First-principles data

- CrPTeS3 in #12: r2SCAN+rVV10 RMS atomic displacement (Te, a axis, 298 K) 0.088 Å, rms displacement u_rms of Te along [010] at T = 298 K 0.098 Å, rms thermal displacement of Te atoms parallel to c at 298 K 0.122 Å, RMS atomic displacement (S, a axis, 298 K) 0.117 Å, rms displacement u_rms of S along [010] at T = 298 K 0.122 Å, rms thermal displacement of S atoms parallel to c at 298 K 0.133 Å
- LaScSi in #139: r2SCAN vibrational Helmholtz free energy at 50 K 29 meV per atom, vibrational Helmholtz free energy at 100 K 26 meV per atom, vibrational Helmholtz free energy at 200 K 6 meV per atom, vibrational Helmholtz free energy at 298 K -25 meV per atom, vibrational Helmholtz free energy at 600 K -161 meV per atom, vibrational Helmholtz free energy at 1000 K -402 meV per atom